DFT results

[B3LYP-D4/C-PCM with no outer waters] aqueous [Zr(C2H3O2)2(H2O)4]²⁺, dodecahedral, singlet, ligand bound by 4 carboxyl O; ligand, in any protonation state: acetate: shortest Zr–O bond distance to the ligand's carboxyl O = 2.212 angstrom, largest distance from Zr to a coordinated carboxyl O atom = 2.229 angstrom, shortest Zr–O(water) distance = 2.193 angstrom, largest Zr–O_w bond distance = 2.258 angstrom